Sr4RaBaS6 [C2/m]; r2SCAN; m_h* (harmonic average over directions): 0.588 m_e; maximum zone-centre phonon frequency ω_max of the modelled cell: 258.6 cm-1; excess enthalpy over a mechanical mixture of P-3m1 RaSr2S3 and P-3m1 BaSr2S3: 1.385 meV/atom